First-principles data

Mo$_2$Ru$_3$Ni [P3m1, #156]
functional: PBEsol
formation enthalpy: 0.10 eV atom⁻¹

Y$_2$CoSn$_3$ [Cm, #8]
functional: PBEsol
formation enthalpy: -0.58 eV atom⁻¹

MoNbO$_4$ [P$\bar{4}$2$_1$m, #113]
functional: vdW-DF2
formation enthalpy: -2.61 eV atom⁻¹

Mg$_2$Zn$_2$SnSiO$_8$ [C2/m, #12]
functional: r2SCAN+rVV10
formation enthalpy: -2.37 eV atom⁻¹

Hf$_2$Sn [Cmmm, #65]
functional: HSE06
formation enthalpy: -0.32 eV atom⁻¹

Hg$_4$S$_3$Te [Cm, #8]
functional: r²SCAN
formation enthalpy: -0.19 eV atom⁻¹

vacancy-ordered double perovskite Rb2ZrCl6 [Fm-3m]
functional: PET-MAD-S 1.6 (machine-learned potential)
formation enthalpy: -2.30 eV atom⁻¹

PtCdAg$_2$ [P4mm, #99]
functional: r²SCAN
formation enthalpy: -0.13 eV atom⁻¹

Ga$_4$AlSb$_5$ [Imm2, #44]
functional: PBEsol
formation enthalpy: -0.12 eV atom⁻¹

RbSrIrH$_6$ [F$\bar{4}$3m, #216]
functional: PBEsol
formation enthalpy: -0.54 eV atom⁻¹

YScInAl [P4mm]
functional: r2SCAN+D3(BJ)-ATM
formation enthalpy: -0.52 eV atom⁻¹

La$_3$YPd$_4$O$_{10}$ [Pm, #6]
functional: PBEsol
formation enthalpy: -2.25 eV atom⁻¹

CoFeO$_3$ [R3c, #161]
functional: WC
remark: doubtful: it includes the strain energy of another functional's geometry
formation enthalpy: -1.34 eV atom⁻¹

RbAuO$_2$ [Cmcm, #63]
functional: r2SCAN+D3(BJ)
formation enthalpy: -0.89 eV atom⁻¹

PbSi4C [Imm2]
functional: PBEsol
formation enthalpy: 0.48 eV atom⁻¹

NaBC [P6$_3$/mmc, #194]
functional: PBEsol
formation enthalpy: -0.03 eV atom⁻¹

Sn$_2$Ge$_3$S$_2$Se$_3$ [R3m, #160]
functional: r2SCAN+rVV10
formation enthalpy: -0.30 eV atom⁻¹

ZrAuCd4 [P6/mmm]
functional: r²SCAN
formation enthalpy: -0.11 eV atom⁻¹

Ta$_2$VCu [P4$_2$/mmc, #131]
functional: optB88-vdW
formation enthalpy: 0.16 eV atom⁻¹

MgIrZn [Amm2, #38]
functional: BLYP
formation enthalpy: -0.48 eV atom⁻¹

Pb$_4$S$_2$SeTe [R3m, #160]
functional: HSE06
remark: doubtful: it includes the strain energy of another functional's geometry
formation enthalpy: -0.53 eV atom⁻¹

CsCdGaCl$_6$ [P312, #149]
functional: MACE-MPA-0+D3(BJ) (machine-learned potential)
formation enthalpy: -1.53 eV atom⁻¹

Hg$_4$SSe$_2$Te [C2/m, #12]
functional: HSE06
formation enthalpy: -0.07 eV atom⁻¹

MgB2O4 [Cccm]
functional: PBEsol
formation enthalpy: -2.46 eV atom⁻¹